Relaxed structures from a DFT study of an ordered monolayer of the sulfonic acid C6H6O3S (R-SO3H → RSO3* + H*, R = phenyl, H* on a surface anion) on bare α-Al2O3(0001)

They can include metastable forms, forms that only their symmetry keeps from distorting, and reference structures, such as a clean host or a free molecule. Many lattices were held, and may come from another functional. Learned potentials proposed many of the starting structures, and made any amorphous part.

A slab (16 Al, 12 C, 12 H, 30 O and 2 S atoms), relaxed in rev-vdW-DF2 with the first 10 atoms held:
72
Lattice="2.6948 7.7793 0 -4.4914 1.5559 0 0 0 30" pbc="T T F"
Al -4.49 1.556 1
Al -0.897 4.668 1
O -1.574 0.59 1.137
O -3.192 2.625 1.137
O -0.621 3.009 1.137
O -2.472 5.258 1.137
O 0.401 5.737 1.137
O -1.519 7.677 1.137
Al -3.592 4.149 2.002
Al 0.001 7.261 2.002
Al -1.797 2.074 2.305
Al 1.796 5.186 2.305
O -0.218 1.625 3.301
O -2.192 3.666 3.301
O 0.613 4.042 3.288
O -1.116 6.292 3.301
O 1.401 6.778 3.301
O -0.285 8.709 3.288
Al -4.484 1.557 4.181
Al -0.891 4.669 4.181
Al -3.596 4.139 4.645
Al -0.003 7.25 4.645
O -1.411 0.497 5.489
O -3.384 2.488 5.496
O -0.62 3.244 5.514
O -2.309 5.165 5.49
O 0.209 5.6 5.497
O -1.518 7.911 5.513
Al -1.776 2.101 6.423
Al -2.673 6.769 6.422
Al -0.995 4.662 6.785
Al 2.598 7.774 6.784
O -0.412 1.547 7.634
O -2.148 3.515 7.639
O -1.308 6.214 7.638
O 1.448 6.626 7.639
O -2.988 1.035 7.752
O 0.607 4.149 7.752
H -2.72 1.667 8.461
Al -3.643 3.996 8.501
H 0.88 4.782 8.459
Al -0.046 7.107 8.502
O -3.668 2.528 9.935
O -0.557 3.235 10.027
O -2.427 4.86 9.974
O -0.072 5.641 9.953
O -1.469 7.911 10.049
O 1.154 7.973 9.965
S -1.034 4.578 10.363
S 2.548 7.709 10.36
C -1.039 4.668 12.136
C 2.539 7.823 12.131
H -2.607 2.298 12.211
H -2.203 6.487 12.152
H 0.502 7.132 12.29
H 0.126 2.871 12.353
C -3.49 2.017 12.79
C -1.691 5.736 12.758
C 1.396 7.444 12.834
C -0.38 3.686 12.873
C -1.681 5.81 14.149
C -3.487 2.069 14.183
C 1.415 7.495 14.229
C -0.382 3.771 14.267
H -2.193 6.637 14.643
H -2.586 2.401 14.703
H 0.133 3.004 14.849
H 0.52 7.212 14.785
C -0.134 0.143 14.902
C -1.031 4.828 14.904
H -0.128 0.191 15.995
H -1.034 4.889 15.996

A slab (24 Al, 12 C, 12 H, 42 O and 2 S atoms), relaxed in rev-vdW-DF2 with the first 15 atoms held:
92
Lattice="1.7966 12.4468 0 -4.4914 1.5559 0 0 0 30" pbc="T T F"
Al -4.49 1.556 1
Al -0.897 4.668 1
Al -1.796 9.335 1
O -1.574 0.59 1.137
O -3.192 2.625 1.137
O -0.621 3.009 1.137
O -2.472 5.258 1.137
O 0.401 5.737 1.137
O -1.519 7.677 1.137
O 1.121 8.369 1.137
O -0.498 10.404 1.137
O -2.417 12.344 1.137
Al -3.592 4.149 2.002
Al 0.001 7.261 2.002
Al -0.897 11.929 2.002
Al -1.799 2.07 2.296
Al -2.692 6.748 2.299
Al 0.899 9.853 2.315
O -0.222 1.621 3.288
O -2.193 3.66 3.288
O -3.88 5.598 3.28
O -1.109 6.293 3.291
O -3.085 8.342 3.308
O -0.277 8.718 3.304
O -2.012 10.957 3.315
O 0.493 11.446 3.305
O -1.186 13.38 3.307
Al -0.9 4.67 4.152
Al -1.78 9.348 4.223
Al 1.783 12.438 4.185
Al -3.603 4.143 4.609
Al 0.029 7.274 4.636
Al -0.914 11.919 4.672
O -2.296 5.142 5.443
O -1.378 0.508 5.509
O -3.416 2.532 5.488
O -0.607 3.212 5.506
O 0.239 5.584 5.483
O -1.502 7.907 5.476
O -2.451 12.547 5.527
O -3.191 9.814 5.555
O -0.685 10.3 5.564
Al -2.63 6.758 6.341
Al -1.851 2.104 6.39
Al 0.865 9.845 6.608
Al -0.911 4.635 6.732
Al -2.697 13.971 6.781
Al -1.832 9.33 6.865
O -1.329 6.175 7.521
O -2.91 1.133 7.567
O -2 3.528 7.599
O -3.001 8.138 7.671
O -0.284 1.595 7.791
O 0.592 4.122 7.839
O -0.319 8.852 7.76
O -2.209 10.862 7.758
O 0.638 11.405 7.758
Al -0.079 7.18 8.175
Al -0.96 11.974 8.217
H -3.575 6.388 8.443
H -0.894 1.44 8.546
Al -3.296 4.052 8.581
O -3.41 2.646 9.886
O -2.523 5.267 9.936
O -0.324 6.463 9.907
O -1.213 12.614 10.005
H -1.509 8.682 10.081
S -2.707 1.539 10.575
O -1.289 1.78 10.69
S -1.408 5.84 10.754
C -1.945 8.523 11.07
H -2.326 10.618 11.366
H 1.126 11.198 11.484
C -2.058 7.244 11.623
O -0.878 4.89 11.695
C -2.413 9.618 11.797
C -3.477 1.485 12.163
C 1.589 11.719 12.326
C -2.629 7.041 12.88
H -1.928 2.72 13.021
C -2.985 9.429 13.058
C -2.874 2.201 13.197
H -2.71 6.031 13.285
C -3.093 8.144 13.596
H 1.138 8.734 13.622
C 0.965 11.766 13.572
H 0.002 11.268 13.713
C -3.511 2.237 14.439
H -3.553 7.997 14.576
C 1.56 12.467 14.626
H -3.051 2.788 15.262
H 1.065 12.505 15.599
